[HSE06+D3] CSe2 (No. 136), at 4 GPa: cell length a = 5.013 Å, cell length c = 5.621 Å, D_calc = 3.996 g/cm^3, average nearest-neighbor distance ⟨d_NN⟩ = 1.678 Å, shortest C–X distance (X in the first shell) = 1.678 Å, d_max from C to its first coordination shell = 1.678 Å
[DFT (PBEsol)] RuCoCuAl (No. 99): cell length a = 2.914 Å, cell length c = 5.678 Å, D_calc = 8.629 g/cm^3, average nearest-neighbor distance ⟨d_NN⟩ = 2.475 Å, shortest Al–X distance (X in the first shell) = 2.468 Å, d_max from Al to its first coordination shell = 3.004 Å